Simulation summary

formula  symmetry  method  mean density of states in a window of roughly ±0.2 eV centred on E_F [states/eV per atom]
ordered Sr0.5Ca0.5CuSi  P4mm, no. 99  HSE12s+SOC  0.400